First-principles data

1. Sc5InGaN7 [R3m]: r2SCAN+D3(BJ) theoretical band gap 1.09 eV
2. rhombohedral CsClF6 [R-3], -0.8% (0001) biaxial strain: DD-RSH-CAM+SOC theoretical smallest direct gap 6.994 eV
3. tetragonal CuAl3Co6W2 [I4mm]: PBEsol longitudinal speed of sound in a polycrystal 6.200 km/s, transverse speed of sound in a polycrystal 3.479 km/s, elastic Debye temperature 508.6 K
4. MnNi [Cmmm]: PBEsol (remark: doubtful) lowest optical phonon at the zone centre (negative if imaginary) 162.2 cm⁻¹
5. hexagonal VZr5C2N4 [P-6m2]: r2SCAN+SOC volume 11.8 Å³/atom
6. davemaoite (CaSiO3) [Pm-3m], uniaxial ε_[001] = +2%, ε_⊥ = 0: r2SCAN static dielectric constant 23.2; vs observed: unstrained CaSiO3 (wollastonite, P-1): static permittivity = 6.57 (60 Hz, 250 mesh powder in liquid, powder in dielectric liquid)
7. trigonal Sn2As2STe4 [P-3m1]: rVV10 elastic constant C33 51.24 GPa, elastic constant C44 34.21 GPa, Poisson's ratio (Hill average) 0.245
8. tetragonal Al2BP2As [I-4m2], -1.6% (001) biaxial strain: r2SCAN lattice constant a 3.596 Å, lattice constant c 16.42 Å, density 3.154 g/cm³, mean distance to the nearest neighbour 2.220 Å, shortest distance from Al to its first shell of neighbours 2.327 Å, longest distance from Al to its first shell of neighbours 2.371 Å
9. hexagonal ZnAuCe2Si2 [P-6m2]: HSEsol net magnetic moment 0.48 μB/atom
10. anti-ThCr2Si2-type BiLa2O2, sheared by +3.38% between the [001] and [100] axes: r2SCAN density of states within about 0.2 eV of the Fermi level 0.154 states/eV per atom, energy relative to the unstrained cell 1.953 meV/atom, shear stress 0.782 GPa
11. CdMn2TiO6 [R3]: N12-SX theoretical band gap 2.07 eV
12. cubic Ca3AsBr3 [Pm-3m]: PET-MAD-S 1.6 (machine-learned potential) volume 29.7 Å³/atom